Calculated properties

formula; system; theory; d(C_ads–Co_surf), shortest [angstrom]; d_C–O of the adsorbed species [angstrom]
CO on Al/Co-terminated CoAl(110) with 6.6 preadsorbed Al(CH3) per nm²; in-plane cell area 0.91 nm²; rev-vdW-DF2; 1.72; 1.17